{"compound": "Hf2InN", "space_group": "P6_3/mmc, no. 194", "system": "temperature: 300", "method": "Boltzmann equation in PBEsol", "average fractional linewidth Γ/ω at T = 300 K from the phonon BTE with PBEsol force constants [%]": 0.45, "fraction of lattice thermal conductivity due to wave-like tunneling at 300 K from the Boltzmann transport equation with PBEsol [%]": 0.40}
{"compound": "Hf3Zn3N", "space_group": "Fd-3m", "method": "r2SCAN, from the optical spectrum", "ħω_p (Drude) [eV]": 2.02}
{"compound": "Rb2PbO3", "space_group": "Cmc2_1, no. 36", "method": "DFT-HSE06", "theoretical band-gap energy [eV]": 2.80}
{"compound": "Y2GaN3", "space_group": "C2/c, no. 15", "method": "Boltzmann equation in r2SCAN", "coherence fraction κC/(κP + κC) at 300 K from r2SCAN BTE calculations [%]": 21.31, "max-to-min anisotropy ratio of the phonon thermal conductivity at 300 K from r²SCAN BTE calculations": 1.42, "smallest principal value of the lattice thermal conductivity tensor at 300 K from the Boltzmann transport equation with r²SCAN [W/(m K)]": 2.18, "mean fractional phonon linewidth ⟨Γ/ω⟩ at T = 300 K from r²SCAN [%]": 3.4, "lattice thermal conductivity (κxx + κyy + κzz)/3 at 300 K (r2SCAN, BTE) [W/(m K)]": 2.72}
{"compound": "Cu2CdGeSe2S2", "space_group": "C2", "method": "DFT-HSE06", "theoretical band-gap energy [eV]": 1.23}
{"compound": "Lu3AlN2", "space_group": "P6_3/mmc, no. 194", "method": "DFT-r2SCAN", "shear modulus μ [GPa]": 91, "tensile modulus [GPa]": 218}
{"compound": "hexagonal elpasolite Cs2NaCrF6", "method": "Boltzmann equation in the hybrid HSE06", "remark": "without scattering by spins", "highest-to-lowest directional ratio of lattice thermal conductivity κl at 300 K obtained by solving the BTE with HSE06": 1.13, "lattice thermal conductivity along the least conductive direction at 300 K (BTE, HSE06) [W/(m K)]": 0.84, "average lattice thermal conductivity at 300 K (HSE06) [W/(m K)]": 0.90}
{"compound": "HgGa4P4Se", "space_group": "R3m, no. 160", "method": "DFT-HSE06", "phonon thermal conductivity along a at 300 K from the BTE with HSE06 force constants [W/(m K)]": 7.93, "lattice thermal conductivity κb at 300 K from HSE06 BTE calculations [W/(m K)]": 7.93, "c-axis lattice thermal conductivity at 300 K from the Boltzmann transport equation with HSE06 [W/(m K)]": 1.67, "HSE06 BTE mean free path Λ50 at 50% thermal conductivity accumulation at 300 K [nm]": 31.1, "direction-averaged LTC in the isotopically pure limit at 300 K (phonon BTE at the HSE06 level) [W/(m K)]": 6.03, "HSE06-BTE ratio of four-phonon to total scattering for heat-conducting modes at T = 300 K [%]": 13.9}
{"compound": "ordered Mg0.25Hg0.75Te", "space_group": "P-43m, no. 215", "method": "HSEsol", "volume per atom [Å^3/atom]": 33.7}
{"compound": "Sc5Bi4Te", "space_group": "I4/m, no. 87", "method": "r2SCAN+rVV10", "bulk modulus B [GPa]": 67}
{"compound": "SrScIO6", "space_group": "P-31c, no. 163", "method": "DFT-r2SCAN", "lattice thermal conductivity along the a axis at 300 K from the Boltzmann transport equation with r2SCAN [W/(m K)]": 6.25, "lattice thermal conductivity along the b axis at 300 K (BTE, r2SCAN) [W/(m K)]": 6.25, "κph ∥ c (300 K, BTE, r2SCAN) [W/(m K)]": 3.79, "mean free path above which phonons carry half of the heat at 300 K (Boltzmann transport, r²SCAN) [nm]": 24.7, "lattice contribution to the thermal conductivity at 300 K (directional average, single isotope per element, r2SCAN + BTE) [W/(m K)]": 5.44, "τ_4ph⁻¹/τ_tot⁻¹ for heat-carrying modes (r2SCAN-BTE, T = 300 K) [%]": 4.7}
{"compound": "CeNiTl", "space_group": "P-62m, no. 189", "method": "DFT-PBEsol", "magnetic moment per atom [μB/atom]": 0.00}
{"compound": "AlWO4", "space_group": "C2/m, no. 12", "system": "gap: HSE06, wavelength: 295, period: 100, width: 30, height: 150", "method": "Meep, on r2SCAN+U with the gap of HSE06", "wire-grid polarizer extinction ratio at 295 nm [dB]": 28.4, "transmittance of the wire-grid polariser at a wavelength of 295 nm [%]": 54}
{"compound": "YNi4B", "space_group": "P6/mmm, no. 191", "method": "DFT-r2SCAN", "mass per unit volume [g/cm^3]": 7.62, "energy relative to the most stable decomposition products [meV per atom]": -22, "atomisation energy per atom [eV/atom]": 5.28, "Fermi-level density of states [per eV per atom]": 0.38}
{"compound": "Rb2AgLuF6", "space_group": "P2_1/c, no. 14", "method": "HSE06, of the electrons alone, at long wavelengths", "optical anisotropy Δn": 0.001, "RI": 1.461}
{"compound": "Ca3Ga2N4", "space_group": "C2/c", "method": "DFT-r2SCAN", "shear modulus μ [GPa]": 71, "tensile modulus [GPa]": 178}
{"compound": "LiY6Ni2", "space_group": "Immm, no. 71", "system": "(101) surface", "method": "DFT-r2SCAN", "WF [eV]": 3.18}
{"compound": "Ni18MnO20", "space_group": "I4/mmm, no. 139", "method": "Boltzmann equation in r2SCAN+U", "remark": "without scattering by spins", "directionally averaged κL at 300 K (BTE, r2SCAN+U) [W/(m K)]": 18.67}
{"compound": "PrRe4Si2", "space_group": "Cmmm, no. 65", "system": "(010) surface", "method": "DFT-r2SCAN", "surface energy per unit area [J/m²]": 1.57}
{"compound": "InPF6", "space_group": "R-3", "system": "(10-10) surface", "method": "r2SCAN+rVV10", "surface energy per unit area [J/m²]": 0.20}
{"compound": "Sc5MoN6", "space_group": "C2/m, no. 12", "method": "DFT-r2SCAN", "mass per unit volume [g/cm^3]": 5.05, "energy relative to the most stable decomposition products [meV per atom]": 6}
{"compound": "Y2Co3Ge5", "space_group": "Ibam, no. 72", "method": "DFT-r2SCAN", "max. atomic moment [μB]": 0.93, "saturation magnetic polarisation Js [T]": 0.06, "magnitude of the spin polarization at the Fermi level [%]": 9, "energy by which FM order is favored over the best competing order [meV per magnetic atom]": 6}
{"compound": "YZr2Sn", "space_group": "Fm-3m", "method": "DFT-r2SCAN", "planar-surface αs [%]": 43, "T_vis (daylight, 10 nm thick film) [%]": 30, "localised surface plasmon Q factor (−ε1/ε2) for 633 nm light": 0.21, "R(633 nm) [%]": 55, "color coordinate difference a* − b*": -6.9}
{"compound": "La5N4Cl", "space_group": "C2/m, no. 12", "system": "(31-2) surface", "method": "r2SCAN+rVV10", "surface energy per unit area [J/m²]": 0.83}